Calculations on a single interstitial B atom in a-Ni60Nb40 (initially placed in the largest voids and relaxed, averaged over sites) with r²SCAN (remark: a learned potential made the glass) yield a q_Bader(B) at the lowest-barrier saddle point of -0.62 e, a Bader volume of B at the saddle point of the lowest-barrier hop of 9.3 Å3, a local moment on the B atom at the top of the lowest migration barrier of 0 μB and a minimum B–neighbour separation at the saddle point of the most facile hop of 1.96 Å. With r²SCAN on r²SCAN+rVV10 geometries, we obtain for a B atom (bonded to 3 F, and to O of the surface) of intact adsorbed BF3 on clean monoclinic ZrO2(-111) slab (adsorbate coverage of 0.75 per nm²) an atoms-in-molecules (AIM) charge on B in the ground state of 2.45 e, a Bader charge of B with the core hole (hole charge included) of 2.29 e and a Bader electron gain ΔN of the adsorbate in response to core ionization (overestimates the transferred charge) of 0.49. Calculations on B at an interstitial site in tetragonal iridium oxide (space group P42/mnm, no. 136) (lowest-energy site, B coordinated by 4 O) with r²SCAN yield a B Bader charge of 2.39 e and a boron atomic volume V from Bader partitioning of 1.2 Å3. With r²SCAN on r²SCAN+rVV10 geometries, we obtain for a B atom (bonded to 3 C, and to 3 Ir of the surface) of intact adsorbed BMe3 on adsorbate-free Ir (111) facet (adsorbate coverage of 0.98 per nm²) (remark: at best metastable, as a reacted form is lower) an atoms-in-molecules (AIM) charge on B in the ground state of 1.80 e, a Bader charge of B with the core hole (hole charge included) of 0.03 e and a Bader electron gain ΔN of the adsorbate in response to core ionization (overestimates the transferred charge) of 0.89. Calculations on a B atom (in B2H6; bonded to 4 H, and to La of the surface) of reacted B2H6 (rearranged) on bare hexagonal La2O3(0001) surface (adsorbate coverage of 0.83 per nm²) with r²SCAN on r²SCAN+rVV10 geometries (remark: other products may be lower) yield an atoms-in-molecules (AIM) charge on B in the ground state of 1.76 e. With r²SCAN, we obtain for B migration by the interstitial mechanism in Ti5Si3 (space group P63/mcm) (at the highest saddle for diffusion along [001], B next to 3 Ti and 1 Si) a B Bader charge of -1.53 e and a boron atomic volume V from Bader partitioning of 16.1 Å3. Calculations on a single B atom inserted into amorphous Ti42Si8N50 (in one cell, at the highest saddle of the easiest endless path, with nearby atoms N 1.50, N 1.52, Ti 2.13, Ti 2.13, Ti 2.27, Ti 2.34, Ti 2.47, Ti 2.65 Å away) with r²SCAN (remark: a learned potential made the glass) yield a q_Bader(B) of 0.50 e, an estimated boron partial volume v_B of 15.4 Å3 and a max. displacement u_max of the host atoms (reached by Ti) of 0.76 Å. With r²SCAN, we obtain for the O-N pair (O_N–N_B) in hexagonal boron nitride (at the measured lattice, charge -1, atom: B with 1 O at 1.37 Å and 2 N at 1.45 Å, 1.4 Å from the defect) a QTAIM atomic charge of B in the ground state of 2.27 e and a B Bader charge variation ΔQ with respect to the perfect lattice of 0.05 e. With r²SCAN, we obtain for B on Ta's site in amorphous Ta50C25N25 (mean over sites) (remark: a learned potential made the glass) a q_Bader(B) of 1.17 e, a volume assigned to boron by Bader partitioning of the charge density of 5.2 Å3, a m_B of 0 μB and a distance from B to its nearest neighbor of 1.54 Å. Calculations on the bound B–vacancy pair, with the vacancy on the Hf site, in cubic hafnium carbide (space group Fm-3m, no. 225) (B coordinated to 4 C, host C in off-lattice positions) with r²SCAN yield a B Bader charge of 1.52 e and a boron atomic volume V from Bader partitioning of 3.9 Å3. With r²SCAN on r²SCAN+rVV10 geometries, we obtain for a B atom (in B2H5; bonded to 3 H and B, and to 2 Pd of the surface; one of 2 alike) of reacted B2H6 (split into B2H5 (on Pd) and H (on Pd)) on adsorbate-free Pd (111) facet (adsorbate coverage of 0.95 per nm²) (remark: other products may be lower) an atoms-in-molecules (AIM) charge on B in the ground state of 1.32 e, a Bader charge of B with the core hole (hole charge included) of -0.32 e and a Bader electron gain ΔN of the adsorbate in response to core ionization (overestimates the transferred charge) of 1.02. Calculations on an extra B atom in amorphous Ta4N (relaxed from the largest voids, mean over sites) with r²SCAN (remark: a learned potential made the glass) yield an electrons lost by B at its resting site (Bader analysis) of -1.32 e, a Bader volume of B at its equilibrium site of 12.1 Å3, a magnetic moment on B at its relaxed site of 0 μB and a nearest-neighbor distance of B in the relaxed structure of 2.17 Å.